First-principles data

bare TiN(100), reaction Ru(EtCp)2 → C14H17Ru* + H* (by C-H scission, on the surface's metal atoms; Ru(EtCp)2 = bis(ethylcyclopentadienyl)ruthenium) at a full inhibitor layer of pivalic acid (bound by tBuCOOH → C5H9O2* + ½ H2; 3.9 per nm²), 1.78 nm² cell, gas at 10 Pa by transition-state theory on rev-vdW-DF2//r2SCAN+rVV10 (remark: not checked against measurements; from a constrained structure, not a true saddle; its electronic state is in doubt; the reference layer relaxed to a lower form; with estimated vibrations) => Arrhenius activation energy for reaction from the adsorbed state (250 °C) 3.03 eV, decadic logarithm of the rate coefficient in s⁻¹ for reaction out of the adsorbed state at 250 °C -15.7
a-Si$_3$N$_4$ slab terminated by NH$_2$ (4.3 nm⁻²) and NH (4.3 nm⁻²), reaction NH2* + PhSH → SPh* + NH3 (PhSH = benzenethiol), lateral cell area 1.16 nm², under 10 Pa of gas by transition-state theory on r2SCAN+rVV10 (remark: this method missed its lab check on sticking probabilities; a lower path may exist; its edge-sharing tetrahedra may be unusually reactive; one patch of a glass that a learned potential made; the slab has a lower form) => Arrhenius activation energy for reaction from the adsorbed state (250 °C) 1.06 eV, log10 of the pre-exponential factor for the reaction from the adsorbed state in s⁻¹ at 250 °C 12.1, decadic logarithm of the rate coefficient in s⁻¹ for reaction out of the adsorbed state at 250 °C 1.8, lg(k$_{rev}$/s⁻¹), T = 250 °C 6.2, log10 of the reactive sticking coefficient at 250 °C -8.5
non-crystalline SiO$_2$ with 4.1 surface OH groups per square nanometer, reaction O-H* + HfCp2Me2 → O-Hf(C5H5)2Me* + CH4 (HfCp2Me2 = bis(cyclopentadienyl)dimethylhafnium) at a full inhibitor layer of bis(dimethylamino)dimethylsilane (bound by SiMe2(NMe2)2 + H* → SiC4H12N* + C2H7N; 2.1 per nm²), less one molecule per cell,, lateral cell area 1.45 nm², under 10 Pa of gas by transition-state theory on HSE06-D3(BJ)//r2SCAN+rVV10 (remark: not checked against measurements; one patch of a glass that a learned potential made; the reference layer relaxed to a lower form; the slab has a lower form; with estimated vibrations) => Arrhenius activation energy for reaction from the adsorbed state (250 °C) 0.80 eV, decadic logarithm of the rate coefficient in s⁻¹ for reaction out of the adsorbed state at 250 °C 4.7, lg(k$_{rev}$/s⁻¹), T = 250 °C -9.7, log10[k$_{des}$(product) (s⁻¹)] at 250 °C 12.7, log10 of the reactive sticking coefficient at 250 °C -5.2
non-crystalline HfO$_2$ with 6.7 surface OH groups per square nanometer, reaction O-H* + HfCp(NMe2)3 → O-Hf(C5H5)(NMe2)2* + HNMe2 (HfCp(NMe2)3 = (cyclopentadienyl)tris(dimethylamido)hafnium) at a full inhibitor layer of iodoethane (bound by EtI → C2H5* + I*; 1.7 per nm²), lateral cell area 1.19 nm², under 10 Pa of gas by transition-state theory on rev-vdW-DF2//r2SCAN+rVV10 (remark: not checked against measurements; from a constrained structure, not a true saddle; one patch of a glass that a learned potential made; with estimated vibrations) => Arrhenius activation energy for reaction from the adsorbed state (250 °C) 0.78 eV, decadic logarithm of the rate coefficient in s⁻¹ for reaction out of the adsorbed state at 250 °C 0.6, log10 of the reactive sticking coefficient at 250 °C -10.6
clean Ru(0001) surface, reaction Ru(cymene)(chd) → C16H21Ru* + H* (by C-H scission; Ru(cymene)(chd) = (1,3-cyclohexadiene)(p-cymene)ruthenium) at a full inhibitor layer of (dimethylamino)trimethylsilane (bound by SiMe3(NMe2) → SiC5H14N* + ½ H2; 1.9 per nm²), lateral cell area 1.57 nm², under 10 Pa of gas by transition-state theory on r2SCAN+rVV10 (remark: not checked against measurements; the inhibitors move aside, over an unknown barrier; with estimated vibrations) => Arrhenius activation energy for reaction from the adsorbed state (250 °C) 1.00 eV, log10 of the pre-exponential factor for the reaction from the adsorbed state in s⁻¹ at 250 °C 12.3, decadic logarithm of the rate coefficient in s⁻¹ for reaction out of the adsorbed state at 250 °C 2.6, lg(k$_{rev}$/s⁻¹), T = 250 °C 11.8, log10 of the reactive sticking coefficient at 250 °C -11.8
AlN(0001) with 0.75 ML NH$_2$ + 0.25 ML NH$_3$ on the surface Al atoms, reaction N-H* + Hf(NEtMe)4 → N-Hf(NEtMe)3* + HNEtMe (Hf(NEtMe)4 = tetrakis(ethylmethylamido)hafnium), lateral cell area 1.00 nm², under 10 Pa of gas by transition-state theory on rev-vdW-DF2//r2SCAN+rVV10 (remark: this method missed its lab check on sticking probabilities; crowded by its periodic images; the polar slab has an unscreened field) => Arrhenius activation energy for reaction from the adsorbed state (250 °C) 1.01 eV, decadic logarithm of the rate coefficient in s⁻¹ for reaction out of the adsorbed state at 250 °C 1.4, log10 of the reactive sticking coefficient at 250 °C -11.0
clean Mo(110) surface, reaction Mo(PhEt)2 → C16H19Mo* + H* (by C-H scission; Mo(PhEt)2 = bis(ethylbenzene)molybdenum) at a full inhibitor layer of 3-hexyne (bound by hexyne → C6H9* + ½ H2; 3.3 per nm²), lateral cell area 1.54 nm², under 10 Pa of gas by transition-state theory on optB88-vdW//r2SCAN+rVV10 (remark: not checked against measurements; with estimated vibrations) => Arrhenius activation energy for reaction from the adsorbed state (250 °C) 1.92 eV, decadic logarithm of the rate coefficient in s⁻¹ for reaction out of the adsorbed state at 250 °C -6.1, lg(k$_{rev}$/s⁻¹), T = 250 °C 5.1
amorphous Ta2O5 with 4.7 OH per nm², reaction O-H* + MoF6 → O-MoF5* + HF, 1.27 nm² cell, gas at 10 Pa by transition-state theory on r2SCAN+rVV10 (remark: this method missed its lab check on sticking probabilities; a lower path may exist; a proton moves first, over the path's highest saddle; includes a surface proton's move; one patch of a glass that a learned potential made; other bonds change too; the slab has a lower form) => Arrhenius activation energy for reaction from the adsorbed state (250 °C) 0.09 eV, log10 of the pre-exponential factor for the reaction from the adsorbed state in s⁻¹ at 250 °C 13.1, decadic logarithm of the rate coefficient in s⁻¹ for reaction out of the adsorbed state at 250 °C 12.2
bare C54-phase TiSi$_2$(001), reaction Ru(tmm)(CO)3 → Ru(tmm)(CO)2* + CO* (Ru(tmm)(CO)3 = tricarbonyl(trimethylenemethane)ruthenium) at a full inhibitor layer of trimethoxy(propyl)silane (bound by Si(nPr)(OMe)3 → SiC5H13O2* + CH3O*; 1.3 per nm²), lateral cell area 1.57 nm², under 10 Pa of gas by transition-state theory on r2SCAN+rVV10 (remark: not checked against measurements; from a constrained structure, not a true saddle; the inhibitors move aside, over an unknown barrier; the slab has a lower form; the top may be a constrained point on the way into the layer; with estimated vibrations) => Arrhenius activation energy for reaction from the adsorbed state (250 °C) 0.26 eV, log10 of the pre-exponential factor for the reaction from the adsorbed state in s⁻¹ at 250 °C 13.5, decadic logarithm of the rate coefficient in s⁻¹ for reaction out of the adsorbed state at 250 °C 11.0, lg(k$_{rev}$/s⁻¹), T = 250 °C 5.0, log10 of the gross forward rate per site in s⁻¹ at 250 °C, not corrected for the reverse reaction 2.6
hydroxylated m-ZrO$_2$(-111) slab carrying 4.5 bridging OH per nm², reaction O-H* + MoO2Br2 → O-MoO2Br* + HBr, lateral cell area 1.33 nm², under 10 Pa of gas by transition-state theory on HSE06-D3(BJ)//r2SCAN+rVV10 (remark: r2SCAN+rVV10 missed its lab check on sticking probabilities; includes a rearrangement of the surface; the adsorbed molecule has a nearly broken bond; with estimated vibrations) => Arrhenius activation energy for reaction from the adsorbed state (250 °C) 0.57 eV, decadic logarithm of the rate coefficient in s⁻¹ for reaction out of the adsorbed state at 250 °C 6.3
bare NiAl(110), reaction [C6H6N]* + HfCl4 → Cl* + [C6H6N]HfCl3 at a full inhibitor layer of aniline (bound by aniline → C6H6N* + ½ H2; 4.3 per nm²), 0.92 nm² cell, gas at 10 Pa by transition-state theory on optB88-vdW//r2SCAN+rVV10 (remark: not checked against measurements; a lower path may exist; from a constrained structure, not a true saddle; with estimated vibrations) => Arrhenius activation energy for reaction from the adsorbed state (250 °C) 2.05 eV, decadic logarithm of the rate coefficient in s⁻¹ for reaction out of the adsorbed state at 250 °C -7.2, log10 of the reactive sticking coefficient at 250 °C -20.0
OH-covered Cu$_2$O(100) (5.6 bridging OH per nm²), a model for native Cu oxide, reaction C6H11O* + H2O → C6H12O + OH* at a full inhibitor layer of 3-hexyne (bound by hexyne + H* → C6H11*; 2.8 per nm²), lateral cell area 1.43 nm², under 10 Pa of gas by transition-state theory on rev-vdW-DF2//r2SCAN+rVV10 (remark: r2SCAN+rVV10 missed its lab check on layers' densities and losses; the adsorbed and transition states count from slightly different forms of the surface; the reference surface relaxed to a lower form) => Arrhenius activation energy for reaction from the adsorbed state (250 °C) 0.86 eV, decadic logarithm of the rate coefficient in s⁻¹ for reaction out of the adsorbed state at 250 °C 3.7